Calculated properties

A rhodium dopant on a zirconium site (Rh_Zr) in zircon-type ZrSiO4 was studied in r²SCAN, where its nearest-neighbour Rh–O distance, charge state +2 equals 2.00 angstrom, its Rh off-site displacement, q = +2 equals 0.31 angstrom, its nearest-neighbour Rh–O distance, charge state +1 equals 2.00 angstrom, its Rh off-site displacement, q = +1 equals 0.34 angstrom, its nearest-neighbour Rh–O distance, charge state 0 equals 1.97 angstrom and its Rh off-site displacement, q = 0 equals 0.47 angstrom. Within r²SCAN, a rhodium dopant on a lead site (Rh_Pb) in PZT 50/50 in #160 (site 3a, first coordination shell 9 × O, average site–O distance 2.77 Å) is found to have a nearest-neighbour Rh–O distance, charge state +4 of 1.89 angstrom, a Rh off-site displacement, q = +4 of 1.69 angstrom, a nearest-neighbour Rh–O distance, charge state +2 of 1.93 angstrom, a Rh off-site displacement, q = +2 of 1.17 angstrom, a nearest-neighbour Rh–O distance, charge state +1 of 1.93 angstrom and a Rh off-site displacement, q = +1 of 0.86 angstrom.